Calculated properties

DFT-r2SCAN run on Ag3LiO6Pt2 (C2/m) finished: occupation n_4d per Ag atom = 9.7, occupied Ag 4d band centre relative to the VBM = -3.37 eV, occupation n_5d per Pt atom = 7.6, occupied Pt 5d band centre relative to the VBM = -3.74 eV, occupation n_2p per O atom = 5.0, occupied O 2p band centre relative to the VBM = -4.01 eV